[r2SCAN+rVV10] 12.5 cat.% La-doped HfO2 in the m-phase (P21/c) with 3.12% of its O sites vacant for charge balance and the dopants progressively filling adjoining cation layers perpendicular to the b direction of the ferroelectric cell, variable-cell relaxation to zero stress, Hf28La4O62 supercell (remark: not checked against measurements): Hill bulk modulus = 187 GPa, Hill shear modulus = 85 GPa
[r2SCAN+rVV10] monoclinic ZrO2 of space group P21/c doped with Y at a 3.12% cation-site fraction and H at a 1.56% anion-site fraction, cell and ions relaxed to zero stress, single Zr31YO63H SQS cell (remark: not checked against measurements): Hill bulk modulus = 175 GPa, Hill shear modulus = 91 GPa